DFT results

We ran r2SCAN meta-GGA on Ca4Fe4P4C3N (I4mm) and found that its volume is 14.3 Å³/atom.
When an atomically thin sheet of tetragonal Ti3Te2 (I4/mmm) (thickness 1 layer) is calculated with rVV10, the cleavage energy is 0.53 J/m2.
We ran HSE06 hybrid DFT on monoclinic Ba7PbSi4O16 (Pm) and found that its calculated band gap is 5.76 eV.
We ran DFT-LDA on monoclinic HfZrVTe6 (Cm) and found that its net magnetic moment is 0.17 μB/atom.